First-principles data

A substitutional Li impurity at the Sn site in tetragonal Cd3SnSe4 (I-42m, #121) (sublattice concentration 1/4) was studied in r2SCAN meta-GGA, where its lattice constant a equals 6.208 Å, its lattice constant c equals 12.40 Å, its mean distance from the doped site to its 4 nearest neighbours equals 2.567 Å and its change in volume per atom equals -3.768 %. A neutral Rh vacancy (14-fold site) in LaRh6In5 (Cmmm) (36-atom cell, from the pure elements) was studied in DFT (PBEsol), where its defect formation energy equals 0.74 eV.